DFT results

1. ordered ZnSe0.25S0.75 (#215), Ge substitutional on Zn, an ordered alloy: HSE06 (remark: a further charge may be stable) most positive stable charge state 2 e, q_min (lowest stable charge state) 0.00 e
2. cubic La2O3 (#206), N at an interstitial site: HSE06 (remark: a lower state may be missing; a further charge may be stable; this method missed its lab check) most positive stable charge state 3 e, q_min (lowest stable charge state) -3 e
3. zinc-blende InSb (#216), Be substitutional on In: HSE06 (remark: this method missed its lab check) most positive stable charge state 0.00 e, q_min (lowest stable charge state) -1 e
4. Al7BN8 (Cm), Nb on B's site, an ordered alloy: DD-RSH-CAM most positive stable charge state 2 e